We ran r2SCAN0 on neutral I_Br in Sr2H2BrI (P4mm, #99) (24-atom supercell) and found that its computed maximum bandgap in the neighbourhood of the Fermi energy is 5.376 eV and its computed ε(lowest unoccupied) − ε(highest occupied) is 5.376 eV. We ran r2SCAN+D3(BJ) on neutral V_Te (6-fold site) in TeAs2 (P-3m1, #164) (63-atom supercell) and found that its computed ε(lowest unoccupied) − ε(highest occupied) is 0.000 eV. When LaTlSSe(11-20) (R3m, #160) (d_slab = 6.4 Å) is calculated with r2SCAN, the surface energy per unit area is 0.7 J m-2. We ran optB88-vdW on the (010) surface of Sc2Pt2Ga3Al (Cm) (4.2 Å film) and found that its electronic DOS in a window of about ±0.2 eV centered on the Fermi energy is 0.787 states/eV per atom. We ran PBEsol on the (001) surface of CeRu4Sn6 (I-42m) (14.6 Å film) and found that its surface energy per unit area is 1.6 J m-2. When neutral Zr_In in Zr2PdCu3In2 (P-4m2, #115) (32-atom supercell, elemental reference states) is calculated with N12 (remark: doubtful: it includes the strain energy of another functional's geometry), the ΔE_f is 1.4 eV. We ran r2SCAN+rVV10 on HfZrCoSi2(010) (C2/m, #12) (d_slab = 7.7 Å) and found that its WF is 4.4 eV. When AcZn2VN4(100) (I-42m, #121) (d_slab = 8.0 Å) is calculated with BEEF-vdW, the VBM depth below vacuum is 5.3 eV. We ran r2SCAN+rVV10 on Al2BiSbO8 (Cmmm) and found that its hole eff. mass (directional harmonic avg.) is 1.335 m0. We ran sX-LDA on the (11-20) surface of CdCN2 (R-3m) (8.8 Å film) and found that its VBM depth below vacuum is 5.7 eV. When Ca5Zn4Ga(101) (P4/mmm, #123) (d_slab = 14.2 Å) is calculated with vdW-DF (remark: doubtful: it includes the strain energy of another functional's geometry), the surface energy per unit area is 1.1 J m-2. When Se substituting for N (next to 1 P) in Zn2PN3 (Cmc21) (1 in 18) is calculated with PET-OMat-S (machine-learned potential), the substitutional energy is 2.6 eV. When the (0001) surface of IrPt3Sb8 (R-3) (11.2 Å film) is calculated with MS-B86bl (remark: doubtful), the electronic DOS in a window of about ±0.2 eV centered on the Fermi energy is 0.468 states/eV per atom. We ran r2SCAN on P_S (next to 1 Hf and 2 Zr) in a sheet of HfZrTaS6 (1 out of 18) and found that its cell length a is 3.568 Å, its b-axis lattice constant is 18.66 Å, its vertical distance between the top and bottom atoms is 3.042 Å, its average distance from the impurity site to the 3 nearest atoms is 2.515 Å and its per-atom area change ΔA/A_0 is 0.828 %. When LiNbFeSn (F-43m) is calculated with r2SCAN+rVV10 (remark: doubtful: it includes the strain energy of another functional's geometry), the ΔH_f is -0.1 eV per atom. We ran HISS on Y5CS5(100) (C2/m, #12) (d_slab = 11.5 Å) (remark: doubtful: it includes the strain energy of another functional's geometry) and found that its surface energy per unit area is 1.4 J m-2. When Au_Ag (next to 8 Ag and 4 Al) in Ag3Al (C2/c, #15) (1 out of 24) is calculated with r2SCAN, the cell length a is 10.06 Å, the b-axis lattice constant is 5.642 Å, the unit cell dimension c is 5.095 Å, the average distance from the impurity site to the 12 nearest atoms is 2.886 Å and the relative change in mean atomic volume is -0.022 %. We ran HSE03 on Zr_Y in LaYAgZn (P4mm, #99) (1 out of 8) and found that its electronic DOS in a window of about ±0.4 eV centered on the Fermi energy is 0.800 states/eV per atom. When Co2Ni8Zn(100) (C2/m, #12) (d_slab = 12.2 Å) is calculated with PBEsol, the surface energy per unit area is 3.1 J m-2. When O_N in pyrite-type GeN2 (1 out of 16) is calculated with SCAN, the net μ_spin per cell is 1 μB and the maximum site-projected spin moment is 0.563 μB. When Zr2Ga(10-10) (P63/mmc, #194) (d_slab = 12.5 Å) is calculated with HSE06, the electronic DOS in a window of about ±0.2 eV centered on the Fermi energy is 0.953 states/eV per atom. We ran optB88-vdW on CuIn2AsTe2 (F222, #22) and found that its atomic volume is 31 Å³/atom. When neutral B_i in CaMg2Cu2 (C2/m, #12) (45-atom supercell, elemental reference states) is calculated with LDA (remark: doubtful: it includes the strain energy of another functional's geometry), the ΔE_f is 1.5 eV. When Mg_Al in Al2MnWO8 (Cmmm, #65) (1 out of 4) is calculated with TASK, the net μ_spin per cell is 4.998 μB and the maximum site-projected spin moment is 3.029 μB. When Li2MgSnSe4 (Pc, #7) is calculated with r2SCAN, the atomic volume is 26 Å³/atom. We ran r2SCAN on neutral Au_In in HfAu6In (C2/m, #12) (32-atom supercell, elemental reference states) and found that its ΔE_f is 0.6 eV. We ran r2SCAN on Sr2Pt3AuAs4 (P-4m2) and found that its cell length a is 4.481 Å and its unit cell dimension c is 10.17 Å. When neutral V_Cs (next to 4 Bi and 7 Cs) in Cs5KBi2 (P-6m2, #187) (32-atom supercell, elemental reference states) is calculated with PBEsol, the ΔE_f is 0.8 eV. When In4GaAs2Sb3(100) (I-4m2, #119) (d_slab = 4.4 Å) is calculated with AM05, the EA is 4.0 eV. We ran r2SCAN on a (100) film of LaZn2GaAl (about 10 Å thick ({100} on the underlying tetragonal axes), with Sn for the outermost Al) and found that its WF is 3.9 eV. We ran HISS+SOC on a (10-10)-oriented film of InBiO2 (slab thickness of about 9 Å, surface indexed in the ordered cell) and found that its electronic DOS in a window of about ±0.2 eV centered on the Fermi energy is 0.146 states/eV per atom. When neutral Se_i in WSSe (Pmma, #51) (24-atom supercell, elemental reference states) is calculated with vdW-DF3-opt1 (remark: doubtful: it includes the strain energy of another functional's geometry), the ΔE_f is 2.8 eV.